formula & symmetry & theory & remark & result & experimental value \\
\hline
SnHfBr$_6$ & C2/m & rev-vdW-DF2 & - & Hill-averaged shear modulus G$_H$ 9.59 GPa; Hill Young's modulus E$_H$ 24.53 GPa; Poisson's ratio from the Hill-averaged bulk and shear moduli 0.278 & - \\
Fe$_6$Al$_2$O & Fm$\bar{3}$m & PET-OMat-S (machine-learned potential) & doubtful: the cell is unstable against strain in DFT & Hill-averaged shear modulus G$_H$ 10.55 GPa; Hill Young's modulus E$_H$ 30.07 GPa; C$_{11}$ 67.51 GPa; C$_{12}$ 65.78 GPa; C$_{44}$ 31.14 GPa; Poisson's ratio from the Hill-averaged bulk and shear moduli 0.424 & - \\
MnPd$_2$PtNi$_4$ & P4/mmm & MACE-MPA-0 (machine-learned potential) & - & Hill-averaged shear modulus G$_H$ 76.84 GPa; Hill Young's modulus E$_H$ 201.4 GPa; C$_{11}$ 247.0 GPa; C$_{12}$ 133.4 GPa; C$_{13}$ 152.2 GPa; C$_{33}$ 226.9 GPa & - \\
FeCoNi & Pnma & EAM (force field) & - & Hill-averaged shear modulus G$_H$ 53.58 GPa; Hill Young's modulus E$_H$ 143.9 GPa; Poisson's ratio from the Hill-averaged bulk and shear moduli 0.343; longitudinal wave velocity of the polycrystalline aggregate 5.115 km/s; shear sound speed (polycrystalline) 2.502 km/s; elastic Debye temperature θ$_D$ 373.7 K & FeCoNi (Fm-3m): shear modulus 60 GPa (polycrystal), Young's modulus 162 GPa (polycrystal), Poisson's ratio 0.35 (polycrystal) \\